Relaxed structures from a DFT study of Re at the Σ5 (310)[001] symmetric tilt grain boundary in bcc W

They can include metastable forms and reference structures, such as a clean host or a free molecule. Learned potentials proposed many of the starting structures, and made any amorphous part.

A periodic cell (ReW129), relaxed in r2SCAN with the first 15 atoms held:
130
Lattice="7.9225 5.0106 0 -7.9225 5.0106 0 0 0 26.6772" pbc="T T T"
W -6.338 4.475 0
W -3.169 4.475 0
W 0 4.475 0
W 3.169 4.476 0
W 6.338 4.475 0
W 0.373 1.506 1.23
W -4.381 6.518 1.23
W -1.212 6.517 1.23
W 1.957 6.517 1.23
W 5.126 6.517 1.23
W -0.372 1.506 25.447
W -5.125 6.518 25.447
W -1.957 6.517 25.447
W 1.212 6.517 25.447
W 4.381 6.517 25.447
W -4.456 3.514 2.149
W -1.287 3.514 2.15
W 1.881 3.514 2.148
W 5.051 3.514 2.149
W 0.297 8.524 2.149
W -6.034 5.5 3.166
W -2.865 5.5 3.166
W 0.304 5.5 3.167
W 3.473 5.5 3.165
W 6.642 5.5 3.165
W -2.865 2.511 4.178
W 0.304 2.511 4.178
W 3.472 2.512 4.179
W -1.28 7.522 4.178
W 1.889 7.522 4.178
W -4.454 4.509 5.167
W -1.286 4.51 5.168
W 1.884 4.51 5.165
W 5.053 4.51 5.167
W 0.3 9.52 5.167
W -1.282 1.501 6.164
W 1.887 1.501 6.165
W -2.866 6.511 6.166
W 0.303 6.512 6.166
W 3.472 6.511 6.164
W -2.869 3.507 7.18
W 0.3 3.507 7.177
W 3.47 3.508 7.181
W -1.284 8.518 7.179
W 1.885 8.518 7.178
W 0.299 0.499 8.174
W -4.457 5.507 8.177
W -1.289 5.51 8.181
W 1.878 5.51 8.172
W 5.05 5.508 8.178
W -1.285 2.496 9.165
W 1.885 2.498 9.168
W -2.872 7.507 9.161
W 0.294 7.507 9.169
W 3.468 7.502 9.167
W -6.045 4.516 10.177
W -2.871 4.52 10.18
W 0.302 4.516 10.177
W 3.471 4.516 10.186
W 6.633 4.519 10.173
W 0.287 1.492 11.194
W -4.47 6.502 11.194
W -1.319 6.525 11.211
W 1.866 6.505 11.193
W 5.043 6.502 11.197
W -4.397 3.5 12.109
W -1.22 3.501 12.106
W 1.948 3.502 12.109
Re 5.084 3.51 12.07
W 0.346 8.515 12.105
W -6.337 5.535 13.336
W -3.163 5.545 13.333
W 0.001 5.541 13.335
W 6.33 5.51 13.326
W 3.159 5.55 13.346
W 4.408 3.48 14.531
W -5.114 3.495 14.57
W -1.949 3.495 14.567
W 1.222 3.492 14.57
W -0.353 8.494 14.576
W -0.295 1.485 15.478
W -5.042 6.502 15.479
W -1.874 6.495 15.492
W 1.294 6.497 15.485
W 4.462 6.493 15.481
W -6.637 4.513 16.501
W -3.468 4.512 16.501
W -0.299 4.51 16.501
W 2.874 4.508 16.494
W 6.037 4.509 16.494
W -1.886 2.488 17.511
W 1.284 2.491 17.512
W -3.47 7.503 17.508
W -0.3 7.501 17.516
W 2.869 7.501 17.514
W -0.301 0.493 18.5
W -5.054 5.504 18.501
W -1.884 5.502 18.503
W 1.286 5.503 18.501
W 4.454 5.502 18.5
W -3.471 3.502 19.499
W -0.302 3.502 19.498
W 2.867 3.502 19.498
W -1.887 8.512 19.498
W 1.282 8.513 19.499
W -1.888 1.496 20.512
W 1.281 1.496 20.513
W -3.473 6.507 20.512
W -0.303 6.506 20.514
W 2.866 6.506 20.513
W -5.057 4.505 21.509
W -1.888 4.505 21.51
W 1.281 4.505 21.509
W 4.45 4.505 21.509
W -0.303 9.516 21.509
W -3.476 2.507 22.5
W -0.307 2.507 22.499
W 2.862 2.507 22.499
W -1.891 7.518 22.5
W 1.278 7.518 22.5
W -6.643 5.498 23.513
W -3.474 5.498 23.512
W -0.305 5.497 23.513
W 2.864 5.497 23.512
W 6.033 5.498 23.512
W -5.054 3.512 24.529
W -1.885 3.512 24.529
W 1.284 3.513 24.529
W 4.453 3.512 24.529
W -0.3 8.523 24.529

A periodic cell (ReW129), relaxed in r2SCAN with the first 15 atoms held:
130
Lattice="7.9225 5.0106 0 -7.9225 5.0106 0 0 0 26.6772" pbc="T T T"
W -6.338 4.475 0
W -3.169 4.475 0
W 0 4.475 0
W 3.169 4.476 0
W 6.338 4.475 0
W 0.373 1.506 1.23
W -4.381 6.518 1.23
W -1.212 6.517 1.23
W 1.957 6.517 1.23
W 5.126 6.517 1.23
W -0.372 1.506 25.447
W -5.125 6.518 25.447
W -1.957 6.517 25.447
W 1.212 6.517 25.447
W 4.381 6.517 25.447
W -4.455 3.512 2.15
W -1.286 3.512 2.15
W 1.883 3.512 2.15
W 5.052 3.512 2.148
W 0.298 8.522 2.148
W -6.032 5.497 3.164
W -2.863 5.497 3.164
W 0.306 5.497 3.165
W 3.475 5.497 3.164
W 6.644 5.497 3.164
W -2.862 2.507 4.178
W 0.306 2.506 4.178
W 3.475 2.507 4.177
W -1.278 7.517 4.178
W 1.892 7.518 4.177
W -4.45 4.504 5.167
W -1.281 4.504 5.168
W 1.888 4.505 5.166
W 5.057 4.504 5.165
W 0.303 9.515 5.165
W -1.277 1.494 6.164
W 1.892 1.494 6.163
W -2.861 6.505 6.164
W 0.308 6.505 6.166
W 3.476 6.505 6.163
W -2.862 3.499 7.18
W 0.307 3.499 7.178
W 3.474 3.5 7.176
W -1.278 8.51 7.178
W 1.892 8.511 7.176
W 0.303 0.487 8.176
W -4.449 5.5 8.175
W -1.281 5.499 8.174
W 1.887 5.5 8.175
W 5.057 5.499 8.175
W -1.279 2.487 9.166
W 1.892 2.486 9.163
W -2.865 7.499 9.158
W 0.303 7.495 9.167
W 3.471 7.496 9.165
W -6.034 4.508 10.178
W -2.863 4.512 10.179
W 0.309 4.503 10.174
W 3.479 4.507 10.178
W 6.644 4.506 10.175
W 0.294 1.485 11.196
W -4.454 6.495 11.185
Re -1.29 6.487 11.157
W 1.873 6.494 11.188
W 5.047 6.494 11.196
W -4.388 3.497 12.108
W -1.215 3.51 12.104
W 1.959 3.495 12.106
W 5.145 3.468 12.108
W 0.36 8.491 12.111
W -6.335 5.53 13.336
W 3.155 5.539 13.34
W 6.336 5.525 13.334
W -3.168 5.551 13.339
W -0.03 5.584 13.329
W -5.121 3.5 14.571
W -1.954 3.506 14.566
W 1.212 3.512 14.56
W 4.391 3.505 14.562
W -0.362 8.515 14.578
W -0.301 1.5 15.479
W -5.055 6.512 15.478
W -1.885 6.512 15.488
W 1.283 6.509 15.486
W 4.453 6.508 15.481
W -6.642 4.526 16.502
W -3.475 4.522 16.5
W -0.306 4.523 16.498
W 2.862 4.522 16.497
W 6.032 4.524 16.502
W -1.892 2.501 17.512
W 1.276 2.502 17.511
W -3.478 7.512 17.513
W -0.307 7.512 17.516
W 2.862 7.511 17.514
W -0.306 0.503 18.502
W -5.06 5.513 18.501
W -1.891 5.512 18.503
W 1.278 5.512 18.502
W 4.447 5.512 18.501
W -3.476 3.51 19.499
W -0.308 3.51 19.498
W 2.861 3.51 19.498
W -1.893 8.521 19.5
W 1.277 8.521 19.5
W -1.893 1.503 20.513
W 1.276 1.503 20.513
W -3.477 6.513 20.514
W -0.308 6.513 20.514
W 2.861 6.513 20.514
W -5.06 4.511 21.51
W -1.892 4.511 21.51
W 1.277 4.511 21.51
W 4.447 4.511 21.51
W -0.307 9.521 21.51
W -3.479 2.511 22.5
W -0.31 2.512 22.5
W 2.859 2.512 22.5
W -1.894 7.522 22.5
W 1.275 7.522 22.5
W -6.645 5.501 23.513
W -3.476 5.501 23.513
W -0.307 5.501 23.513
W 2.862 5.501 23.513
W 6.031 5.501 23.512
W -5.055 3.514 24.529
W -1.886 3.514 24.529
W 1.283 3.514 24.529
W 4.452 3.514 24.529
W -0.301 8.525 24.529

A periodic cell (ReW129), relaxed in r2SCAN with the first 15 atoms held:
130
Lattice="7.9225 5.0106 0 -7.9225 5.0106 0 0 0 26.6772" pbc="T T T"
W -6.338 4.475 0
W -3.169 4.475 0
W 0 4.475 0
W 3.169 4.476 0
W 6.338 4.475 0
W 0.373 1.506 1.23
W -4.381 6.518 1.23
W -1.212 6.517 1.23
W 1.957 6.517 1.23
W 5.126 6.517 1.23
W -0.372 1.506 25.447
W -5.125 6.518 25.447
W -1.957 6.517 25.447
W 1.212 6.517 25.447
W 4.381 6.517 25.447
W -4.455 3.513 2.149
W -1.286 3.513 2.149
W 1.883 3.513 2.149
W 5.052 3.513 2.149
W 0.299 8.523 2.15
W -6.032 5.499 3.165
W -2.863 5.499 3.165
W 0.306 5.499 3.165
W 3.475 5.499 3.165
W 6.644 5.499 3.165
W -2.862 2.51 4.179
W 0.307 2.509 4.179
W 3.476 2.509 4.178
W -1.278 7.52 4.178
W 1.891 7.52 4.179
W -4.45 4.508 5.168
W -1.281 4.508 5.168
W 1.888 4.507 5.167
W 5.057 4.507 5.167
W 0.304 9.518 5.167
W -1.277 1.498 6.165
W 1.892 1.498 6.165
W -2.862 6.509 6.165
W 0.308 6.509 6.165
W 3.477 6.509 6.165
W -2.863 3.505 7.181
W 0.307 3.504 7.179
W 3.476 3.504 7.179
W -1.278 8.515 7.18
W 1.891 8.515 7.18
W 0.304 0.494 8.176
W -4.451 5.507 8.179
W -1.282 5.506 8.178
W 1.887 5.506 8.176
W 5.056 5.505 8.176
W -1.278 2.492 9.165
W 1.89 2.494 9.165
W -2.864 7.502 9.17
W 0.307 7.505 9.165
W 3.475 7.504 9.168
W -6.03 4.515 10.181
W -2.864 4.512 10.179
W 0.303 4.517 10.177
W 3.473 4.513 10.177
W 6.642 4.512 10.179
W 0.297 1.488 11.192
W -4.451 6.497 11.207
W -1.293 6.495 11.2
W 1.877 6.5 11.195
W 5.045 6.501 11.194
W -4.377 3.507 12.116
W -1.211 3.494 12.106
W 1.95 3.499 12.107
W 5.121 3.496 12.112
W 0.365 8.503 12.11
W -6.331 5.535 13.332
Re -3.172 5.542 13.34
W -0.012 5.535 13.345
W 3.166 5.535 13.338
W 6.337 5.535 13.34
W -5.129 3.495 14.572
W -1.964 3.509 14.562
W 1.216 3.494 14.567
W 4.383 3.498 14.565
W -0.368 8.511 14.571
W -0.298 1.492 15.481
W -5.05 6.497 15.475
W -1.893 6.5 15.468
W 1.282 6.501 15.484
W 4.457 6.504 15.482
W -6.643 4.519 16.5
W -3.477 4.514 16.499
W -0.311 4.517 16.496
W 2.862 4.514 16.498
W 6.031 4.515 16.5
W -1.892 2.496 17.509
W 1.277 2.496 17.512
W -3.475 7.504 17.508
W -0.306 7.506 17.512
W 2.862 7.505 17.512
W -0.306 0.497 18.501
W -5.06 5.508 18.499
W -1.891 5.508 18.498
W 1.277 5.506 18.501
W 4.447 5.506 18.5
W -3.477 3.506 19.496
W -0.308 3.506 19.497
W 2.862 3.506 19.497
W -1.892 8.516 19.498
W 1.276 8.516 19.498
W -1.893 1.499 20.512
W 1.276 1.499 20.513
W -3.477 6.51 20.512
W -0.308 6.509 20.512
W 2.861 6.509 20.512
W -5.06 4.508 21.509
W -1.891 4.508 21.509
W 1.278 4.507 21.509
W 4.447 4.508 21.509
W -0.307 9.518 21.509
W -3.479 2.509 22.499
W -0.31 2.509 22.499
W 2.859 2.509 22.499
W -1.894 7.519 22.499
W 1.275 7.519 22.499
W -6.645 5.499 23.512
W -3.476 5.499 23.512
W -0.307 5.499 23.512
W 2.862 5.499 23.512
W 6.031 5.499 23.512
W -5.055 3.513 24.529
W -1.886 3.513 24.529
W 1.283 3.513 24.529
W 4.452 3.513 24.529
W -0.302 8.524 24.529

A periodic cell (ReW129), relaxed in r2SCAN with the first 15 atoms held:
130
Lattice="7.9225 5.0106 0 -7.9225 5.0106 0 0 0 26.6772" pbc="T T T"
W -6.338 4.475 0
W -3.169 4.475 0
W 0 4.475 0
W 3.169 4.476 0
W 6.338 4.475 0
W 0.373 1.506 1.23
W -4.381 6.518 1.23
W -1.212 6.517 1.23
W 1.957 6.517 1.23
W 5.126 6.517 1.23
W -0.372 1.506 25.447
W -5.125 6.518 25.447
W -1.957 6.517 25.447
W 1.212 6.517 25.447
W 4.381 6.517 25.447
W -4.455 3.513 2.148
W -1.286 3.513 2.149
W 1.883 3.513 2.148
W 5.052 3.513 2.148
W 0.298 8.523 2.148
W -6.032 5.498 3.164
W -2.863 5.498 3.164
W 0.306 5.498 3.164
W 3.475 5.498 3.164
W 6.644 5.498 3.165
W -2.862 2.509 4.177
W 0.306 2.509 4.177
W 3.475 2.509 4.178
W -1.278 7.52 4.18
W 1.891 7.52 4.178
W -4.45 4.506 5.165
W -1.282 4.506 5.166
W 1.888 4.507 5.165
W 5.057 4.507 5.166
W 0.303 9.517 5.166
W -1.277 1.496 6.164
W 1.892 1.498 6.162
W -2.862 6.508 6.165
W 0.307 6.508 6.165
W 3.476 6.508 6.162
W -2.863 3.501 7.177
W 0.306 3.501 7.177
W 3.477 3.503 7.178
W -1.279 8.516 7.183
W 1.889 8.514 7.178
W 0.301 0.492 8.172
W -4.453 5.503 8.172
W -1.283 5.503 8.175
W 1.889 5.502 8.172
W 5.058 5.502 8.174
W -1.281 2.485 9.162
W 1.889 2.49 9.162
W -2.861 7.504 9.164
W 0.302 7.506 9.165
W 3.472 7.5 9.162
W -6.04 4.514 10.172
W -2.868 4.512 10.174
W 0.304 4.513 10.174
W 3.477 4.513 10.173
Re 6.643 4.51 10.17
W 0.29 1.482 11.182
W -4.461 6.5 11.188
W -1.294 6.501 11.187
W 1.876 6.502 11.188
W 5.05 6.494 11.183
W -4.392 3.495 12.105
W -1.218 3.491 12.105
W 1.952 3.494 12.108
W 5.122 3.501 12.098
W 0.355 8.513 12.099
W -6.345 5.535 13.333
W -3.173 5.539 13.336
W -0.002 5.541 13.335
W 3.17 5.539 13.333
W 6.332 5.539 13.342
W -5.121 3.497 14.569
W -1.951 3.5 14.568
W 1.217 3.499 14.568
W 4.386 3.496 14.563
W -0.369 8.506 14.564
W -0.301 1.492 15.482
W -5.054 6.503 15.482
W -1.884 6.503 15.483
W 1.286 6.503 15.483
W 4.455 6.503 15.483
W -6.643 4.517 16.5
W -3.474 4.518 16.5
W -0.305 4.518 16.5
W 2.864 4.518 16.5
W 6.033 4.517 16.501
W -1.891 2.496 17.514
W 1.278 2.496 17.513
W -3.476 7.507 17.512
W -0.307 7.507 17.512
W 2.863 7.507 17.514
W -0.306 0.497 18.502
W -5.059 5.508 18.502
W -1.89 5.508 18.502
W 1.279 5.508 18.502
W 4.448 5.508 18.502
W -3.476 3.506 19.499
W -0.307 3.506 19.499
W 2.862 3.506 19.499
W -1.891 8.517 19.499
W 1.277 8.517 19.499
W -1.892 1.499 20.514
W 1.277 1.499 20.514
W -3.476 6.51 20.513
W -0.307 6.51 20.513
W 2.862 6.51 20.514
W -5.06 4.508 21.51
W -1.891 4.508 21.51
W 1.278 4.508 21.51
W 4.447 4.508 21.51
W -0.306 9.519 21.51
W -3.478 2.51 22.5
W -0.309 2.509 22.5
W 2.86 2.51 22.5
W -1.894 7.52 22.5
W 1.275 7.52 22.5
W -6.645 5.499 23.513
W -3.476 5.499 23.513
W -0.307 5.499 23.513
W 2.862 5.499 23.513
W 6.031 5.499 23.513
W -5.055 3.513 24.529
W -1.886 3.513 24.529
W 1.283 3.513 24.529
W 4.452 3.513 24.529
W -0.301 8.524 24.529

A slab (ReW129), relaxed in r2SCAN with the first 15 atoms held:
130
Lattice="7.9225 5.0106 0 -7.9225 5.0106 0 0 0 37.97" pbc="T T F"
W -0.352 1.51 18.25
W -5.105 6.521 18.25
W -1.937 6.521 18.25
W 1.232 6.521 18.25
W 4.401 6.521 18.25
W -6.332 4.482 19.484
W -3.163 4.482 19.484
W 0.006 4.482 19.484
W 3.174 4.482 19.484
W 6.343 4.482 19.484
W 0.369 1.511 20.71
W -4.384 6.522 20.71
W -1.216 6.522 20.71
W 1.953 6.522 20.71
W 5.122 6.522 20.71
W -6.617 5.403 6.506
W -3.473 5.403 6.506
W -0.306 5.446 6.5
W 6.062 5.447 6.5
W 2.877 5.476 6.501
W -1.88 3.546 7.311
W 1.294 3.564 7.307
W 4.455 3.564 7.307
W -0.293 8.556 7.311
Re -5.048 3.577 7.353
W -0.29 1.516 8.282
W -5.046 6.535 8.278
W -1.879 6.527 8.281
W 1.294 6.526 8.28
W 4.46 6.526 8.28
W -6.627 4.502 9.321
W -3.46 4.503 9.32
W -0.295 4.503 9.32
W 2.879 4.505 9.318
W 6.052 4.503 9.32
W -1.875 2.496 10.304
W 1.295 2.494 10.305
W -3.46 7.505 10.305
W -0.289 7.507 10.304
W 2.879 7.504 10.309
W -0.296 0.503 11.312
W -5.047 5.513 11.306
W -1.876 5.513 11.312
W 1.291 5.511 11.309
W 4.459 5.511 11.309
W -3.465 3.513 12.309
W -0.296 3.513 12.311
W 2.873 3.513 12.309
W -1.88 8.524 12.311
W 1.289 8.524 12.309
W -1.874 1.507 13.315
W 1.295 1.507 13.317
W -3.459 6.517 13.317
W -0.29 6.518 13.315
W 2.879 6.517 13.315
W -5.042 4.516 14.316
W -1.873 4.515 14.318
W 1.296 4.516 14.317
W 4.465 4.516 14.317
W -0.289 9.526 14.318
W -3.462 2.518 15.304
W -0.293 2.517 15.304
W 2.876 2.518 15.303
W -1.878 7.528 15.304
W 1.291 7.529 15.304
W -6.629 5.505 16.316
W -3.461 5.505 16.316
W -0.292 5.505 16.315
W 2.877 5.505 16.315
W 6.047 5.505 16.315
W -5.04 3.518 17.336
W -1.87 3.518 17.337
W 1.299 3.518 17.337
W 4.468 3.518 17.337
W -0.286 8.528 17.337
W -4.455 3.519 21.632
W -1.286 3.519 21.632
W 1.883 3.519 21.632
W 5.052 3.519 21.632
W 0.298 8.53 21.632
W -6.036 5.506 22.65
W -2.867 5.506 22.65
W 0.302 5.505 22.65
W 3.471 5.505 22.65
W 6.64 5.506 22.65
W -2.866 2.517 23.659
W 0.303 2.517 23.659
W 3.472 2.517 23.659
W -1.281 7.527 23.659
W 1.888 7.527 23.659
W -4.453 4.513 24.651
W -1.284 4.513 24.651
W 1.885 4.513 24.651
W 5.054 4.513 24.651
W 0.301 9.524 24.651
W -1.285 1.505 25.647
W 1.884 1.505 25.647
W -2.869 6.516 25.647
W 0.3 6.516 25.647
W 3.469 6.516 25.647
W -2.865 3.507 26.656
W 0.304 3.507 26.656
W 3.473 3.507 26.656
W -1.281 8.518 26.656
W 1.888 8.518 26.656
W 0.304 0.49 27.658
W -4.449 5.501 27.658
W -1.28 5.501 27.658
W 1.889 5.501 27.658
W 5.058 5.501 27.658
W -1.281 2.498 28.642
W 1.888 2.498 28.642
W -2.866 7.508 28.642
W 0.303 7.508 28.642
W 3.472 7.508 28.642
W -6.038 4.52 29.683
W -2.869 4.52 29.683
W 0.3 4.52 29.683
W 3.469 4.52 29.683
W 6.638 4.52 29.683
W 0.299 1.551 30.658
W -4.454 6.561 30.658
W -1.285 6.561 30.658
W 1.883 6.561 30.658
W 5.053 6.561 30.658
W -4.45 3.435 31.467
W -1.281 3.435 31.467
W 1.888 3.435 31.467
W 5.057 3.435 31.467
W 0.303 8.446 31.467

A slab (ReW130), relaxed in r2SCAN with the first 15 atoms held:
131
Lattice="7.9225 5.0106 0 -7.9225 5.0106 0 0 0 37.97" pbc="T T F"
W -0.352 1.51 18.25
W -5.105 6.521 18.25
W -1.937 6.521 18.25
W 1.232 6.521 18.25
W 4.401 6.521 18.25
W -6.332 4.482 19.484
W -3.163 4.482 19.484
W 0.006 4.482 19.484
W 3.174 4.482 19.484
W 6.343 4.482 19.484
W 0.369 1.511 20.71
W -4.384 6.522 20.71
W -1.216 6.522 20.71
W 1.953 6.522 20.71
W 5.122 6.522 20.71
W -6.627 5.438 6.496
W -3.458 5.438 6.496
W -0.289 5.439 6.496
W 2.88 5.438 6.496
W 6.048 5.439 6.496
W -5.045 3.554 7.308
W -1.876 3.554 7.309
W 1.293 3.554 7.309
W 4.462 3.554 7.309
W -0.292 8.565 7.309
W -0.29 1.513 8.281
W -5.044 6.524 8.281
W -1.875 6.524 8.281
W 1.294 6.524 8.281
W 4.463 6.524 8.281
W -6.626 4.502 9.321
W -3.457 4.502 9.321
W -0.288 4.502 9.321
W 2.881 4.502 9.32
W 6.049 4.502 9.32
W -1.873 2.493 10.307
W 1.296 2.493 10.307
W -3.458 7.504 10.307
W -0.289 7.504 10.307
W 2.88 7.504 10.307
W -0.292 0.5 11.31
W -5.045 5.51 11.31
W -1.877 5.51 11.31
W 1.292 5.51 11.31
W 4.462 5.51 11.31
W -3.464 3.51 12.31
W -0.295 3.51 12.31
W 2.874 3.51 12.31
W -1.879 8.521 12.31
W 1.29 8.521 12.31
W -1.873 1.505 13.316
W 1.296 1.505 13.316
W -3.458 6.516 13.316
W -0.289 6.516 13.316
W 2.88 6.515 13.316
W -5.041 4.514 14.317
W -1.872 4.515 14.317
W 1.297 4.514 14.317
W 4.466 4.515 14.317
W -0.288 9.525 14.317
W -3.461 2.517 15.304
W -0.292 2.517 15.304
W 2.877 2.517 15.304
W -1.877 7.527 15.304
W 1.292 7.527 15.303
W -6.629 5.504 16.316
W -3.46 5.505 16.316
W -0.291 5.504 16.316
W 2.878 5.505 16.316
W 6.047 5.505 16.316
W -5.039 3.518 17.337
W -1.87 3.518 17.337
W 1.299 3.517 17.336
W 4.467 3.518 17.337
W -0.286 8.528 17.336
W -4.454 3.518 21.63
W -1.286 3.518 21.629
W 1.883 3.519 21.634
W 5.052 3.518 21.629
W 0.299 8.528 21.63
W -2.865 5.504 22.646
W 0.303 5.504 22.65
W 3.472 5.504 22.65
W 6.641 5.505 22.646
W -6.034 5.505 22.651
W -2.866 2.516 23.663
W 0.304 2.515 23.658
W 3.473 2.515 23.658
W -1.281 7.527 23.662
W 1.889 7.525 23.657
W -4.454 4.513 24.65
W -1.285 4.51 24.647
W 5.055 4.51 24.646
W 0.303 9.524 24.65
W 1.885 4.514 24.656
W -1.284 1.502 25.641
W 1.886 1.506 25.649
W -2.867 6.513 25.64
W 0.302 6.517 25.65
W 3.469 6.516 25.65
W 1.89 8.517 26.647
W -2.862 3.507 26.661
W 0.306 3.508 26.657
W 3.474 3.507 26.658
W -1.281 8.517 26.661
W -1.272 5.497 27.647
W 5.052 5.498 27.647
W 0.296 0.499 27.659
W -4.438 5.509 27.659
W 1.89 5.5 27.669
W -1.287 2.496 28.628
W -2.859 7.507 28.627
W 1.888 2.501 28.658
W 0.3 7.503 28.656
W 3.477 7.501 28.657
W -6.036 4.5 29.616
W -2.857 4.525 29.673
W 0.295 4.506 29.69
W 3.477 4.505 29.69
W 6.63 4.524 29.673
W -1.284 6.557 30.636
W 5.055 6.559 30.636
W 0.299 1.51 30.713
W -4.447 6.521 30.714
W 1.887 6.544 30.676
W -1.305 3.415 31.478
W 5.084 3.413 31.477
W -4.491 3.542 31.523
W 1.888 3.49 31.489
W 0.346 8.551 31.522
Re -6.035 5.421 32.371

A slab (ReW129), relaxed in r2SCAN with the first 15 atoms held:
130
Lattice="7.9225 5.0106 0 -7.9225 5.0106 0 0 0 37.97" pbc="T T F"
W -0.352 1.51 18.25
W -5.105 6.521 18.25
W -1.937 6.521 18.25
W 1.232 6.521 18.25
W 4.401 6.521 18.25
W -6.332 4.482 19.484
W -3.163 4.482 19.484
W 0.006 4.482 19.484
W 3.174 4.482 19.484
W 6.343 4.482 19.484
W 0.369 1.511 20.71
W -4.384 6.522 20.71
W -1.216 6.522 20.71
W 1.953 6.522 20.71
W 5.122 6.522 20.71
W -6.628 5.439 6.496
W -3.459 5.439 6.496
W -0.29 5.439 6.496
W 2.878 5.439 6.496
W 6.048 5.439 6.496
W -5.047 3.555 7.309
W -1.878 3.555 7.309
W 1.291 3.555 7.309
W 4.46 3.555 7.309
W -0.293 8.566 7.309
W -0.291 1.514 8.281
W -5.045 6.525 8.281
W -1.876 6.525 8.281
W 1.293 6.525 8.281
W 4.462 6.525 8.281
W -6.628 4.503 9.321
W -3.459 4.503 9.321
W -0.29 4.503 9.321
W 2.879 4.503 9.321
W 6.048 4.503 9.321
W -1.874 2.494 10.307
W 1.295 2.494 10.307
W -3.458 7.505 10.307
W -0.289 7.505 10.307
W 2.88 7.505 10.307
W -0.293 0.5 11.31
W -5.046 5.511 11.31
W -1.877 5.511 11.31
W 1.292 5.511 11.31
W 4.461 5.511 11.31
W -3.465 3.511 12.311
W -0.296 3.511 12.311
W 2.873 3.511 12.311
W -1.88 8.522 12.311
W 1.289 8.522 12.311
W -1.874 1.505 13.316
W 1.295 1.505 13.316
W -3.458 6.516 13.316
W -0.289 6.516 13.316
W 2.88 6.516 13.316
W -5.042 4.515 14.317
W -1.873 4.515 14.317
W 1.296 4.515 14.317
W 4.465 4.515 14.317
W -0.288 9.526 14.317
W -3.462 2.517 15.304
W -0.293 2.517 15.304
W 2.876 2.517 15.304
W -1.877 7.528 15.304
W 1.292 7.528 15.304
W -6.629 5.505 16.316
W -3.46 5.505 16.316
W -0.291 5.505 16.316
W 2.878 5.505 16.316
W 6.047 5.505 16.316
W -5.04 3.517 17.337
W -1.871 3.518 17.337
W 1.299 3.518 17.337
W 4.467 3.518 17.337
W -0.286 8.528 17.337
W -4.455 3.519 21.631
W -1.287 3.519 21.631
W 1.883 3.518 21.631
W 5.052 3.519 21.631
W 0.298 8.529 21.631
W 3.471 5.505 22.649
W 6.64 5.505 22.65
W -6.036 5.505 22.65
W -2.867 5.505 22.651
W 0.302 5.505 22.65
W -2.866 2.516 23.659
W 0.303 2.516 23.659
W 3.472 2.516 23.659
W -1.281 7.527 23.659
W 1.888 7.527 23.659
W 1.884 4.513 24.649
W 0.301 9.524 24.649
W -4.453 4.512 24.65
W -1.284 4.512 24.65
W 5.054 4.512 24.65
W -1.285 1.505 25.647
W 1.884 1.505 25.647
W -2.869 6.515 25.648
W 0.3 6.516 25.647
W 3.469 6.516 25.646
W -2.865 3.506 26.656
W 0.305 3.507 26.655
W 3.473 3.508 26.657
W -1.282 8.519 26.657
W 1.887 8.517 26.655
W 0.306 0.492 27.659
W -4.449 5.501 27.66
W -1.28 5.5 27.66
W 1.887 5.502 27.658
W 5.058 5.502 27.66
W -1.282 2.495 28.642
W 1.891 2.498 28.641
W -2.866 7.504 28.638
W 0.3 7.508 28.641
W 3.472 7.506 28.642
W -6.044 4.515 29.683
W -2.869 4.513 29.68
W 0.305 4.514 29.683
W 3.467 4.526 29.68
W 6.639 4.526 29.68
W 0.303 1.548 30.657
W -4.45 6.553 30.662
W -1.291 6.553 30.663
W 1.878 6.559 30.657
W 5.053 6.559 30.666
Re 5.057 3.395 31.404
W -4.456 3.441 31.464
W -1.276 3.441 31.464
W 1.91 3.441 31.461
W 0.282 8.451 31.462
